Calculated properties

crystal & symmetry & case & theory & cell volume per atom [Å3/atom] \\
\hline
stannite Cu$_2$HgSiTe$_4$ & I$\bar{4}$2m, no. 121 & +0.8% [100] uniaxial strain & r2SCAN & 28.1 \\